Within PBE, AlVO4 (Cmmm) is found to have a G_H of 114.6 GPa, an E_VRH of 289.0 GPa, a Poisson's ratio (Voigt–Reuss–Hill average) of 0.261, a longitudinal sound velocity v_l (polycrystalline) of 9.280 km/s and an aggregate shear-wave velocity V_S of 5.277 km/s.

Within PBE+D3(BJ), SnSSe (C2/m) (+1% uniaxial strain along [010]) is found to have a calculated minimum direct energy gap of 0.947 eV.

CoRu (P3m1) was studied in PBEsol, where its atomic volume equals 12.0 Å³ per atom.

Within rVV10, hexagonal GeSb4Te7 ((0001) in-plane biaxial strain of -1.6%) is found to have a strain energy of 3.680 meV per atom and an average in-plane stress (σ_xx + σ_yy)/2 (tensile > 0) of -1.130 GPa.

Within WC, InGaTe3 (P63/mmc, hexagonal) (remark: doubtful: it includes the strain energy of another functional's geometry) is found to have a ΔH_f of -0.07 eV atom⁻¹.

Within PET-OMAD-S (machine-learned potential), HfNbB4 (P6/mmm) is found to have a ΔH_f of -0.93 eV atom⁻¹.

NaBiTe2 (Fdd2, orthorhombic) was studied in MACE-MPA-0 (machine-learned potential), where its bulk elastic modulus equals 18 GPa.

A7 Sb was studied in PBE+SOC (remark: doubtful), where its mean density of states in a window of roughly ±0.4 eV centred on E_F equals 0.179 states/eV per atom.

Fe3Co2Ni (P4/mmm, tetragonal) was studied in optB88-vdW, where its magnetic moment per atom equals 2.00 μB per atom.

Within LDA, PdNi (P-6m2, hexagonal) ((10-10) in-plane biaxial strain of -0.75%) is found to have a magnetic moment per atom of 0.52 μB per atom.

Sn5C7Si4 (P3m1) was studied in rSCAN, where its mean density of states in a window of roughly ±0.4 eV centred on E_F equals 0.238 states/eV per atom.

Within SevenNet-0 (machine-learned potential), La2S2Te (I4/mmm) (at 2 GPa) is found to have an atomic volume of 29.2 Å³ per atom.